First-principles data

crystal; space group; system; method; result
Pt3Pd; I4/mmm; +3% biaxial strain in the (001) plane; AM05; "DOS near E_F (about ±0.2 eV) 1.708 states/eV per atom; ⟨v_F⟩ 2.995 10⁵ m/s; mean in-plane stress σ_∥ (positive = tensile) 4.819 GPa"
FeCo2Ga; Fm-3m; -0.75% uniaxial strain along [111]; rSCAN; "DOS near E_F (about ±0.2 eV) 0.382 states/eV per atom; ⟨v_F⟩ 5.032 10⁵ m/s; spin polarization ratio near the Fermi energy -3.18 %; max. atomic spin moment m_s 2.918 μB"
InMo3; Cmmm; -; DFT-r2SCAN; "DOS near E_F (about ±0.2 eV) 0.610 states/eV per atom; ⟨v_F⟩ 5.036 10⁵ m/s; polarization-averaged intraband plasma energy 5.521 eV; direction-averaged resistivity scaling figure of merit (ρ_0λ) 9.604 10⁻¹⁶ Ω m²"
IrLa2Ca; R3m; P = 6 GPa; DFT-r2SCAN; "DOS near E_F (about ±0.2 eV) 1.090 states/eV per atom; ⟨v_F⟩ 2.807 10⁵ m/s"
AlZn3Cu4; I4/mmm; -; DFT-PBEsol; "DOS near E_F (about ±0.2 eV) 0.212 states/eV per atom; VRH shear modulus G 40.37 GPa; VRH Young's modulus 110.3 GPa; C11 245.4 GPa; C12 32.00 GPa; C13 133.9 GPa"
CoIrNb; P63/mmc; +3.6% axial strain in the [11-20] direction; DFT-PBEsol; "DOS near E_F (about ±0.2 eV) 0.794 states/eV per atom; E(ε) − E(0) 18.76 meV/atom; uniaxial stress (tension positive) 12.20 GPa"
Pt2Y2Te; P-6m2; cell parameters taken from Y2Ni2Te; DFT-HSE06; DOS near E_F (about ±0.2 eV) 0.399 states/eV per atom
La2Al; P4/mmm; -; AM05; DOS near E_F (about ±0.2 eV) 1.001 states/eV per atom